Calculations on the reaction Si-H* + AlCl3 → Si-Cl* + AlHCl2 (ligand's swap with surface hydrogen) on Si(100)-2×1 fully terminated by H–Si–Si–H dimers (1.18 nm² cell) with r²SCAN+rVV10 yield a length of the new Si-Cl bond in the product of 2.08 Å.
Calculations on the etch step (*Si)GeCl3 → *SiCl + GeCl2(g) (GeCl2 leaving; once the site has reacted with 2 Cl2) on Cl-terminated Si0.5Ge0.5(100)-(2×1) with one Cl per dimer atom (at the Ge that starts bonded to Cl at 2.18, Cl at 2.18, Cl at 2.20, Cl at 2.77 and Si at 2.53 Å, whose 2.18 Å bond breaks, whose 2.53 Å bond breaks, 1.22 nm² cell) with r²SCAN+rVV10 (remark: includes the strain of a crowded layer; may include the relief of strain in an etched pit; one random arrangement of the alloy; other bonds change too) yield a length of the new Si-Cl bond in the product of 2.06 Å.